DFT results

MoF6 adsorbed on hydroxylated hexagonal La2O3(0001), with 10.0 OH per nm², coverage 0.83 per nm², intact; r2SCAN+rVV10 (remark: one of several forms of this termination; the surface is metastable, as it has a lower form; a bond of the surface opens); shortest adsorbate–surface F–La distance 2.55 Å; shortest adsorbate–surface Mo–O distance 1.75 Å; shortest H···F hydrogen-bond distance (surface O-H donor) 1.76 Å; largest change in Mo–F bond distance upon adsorption 0.229 Å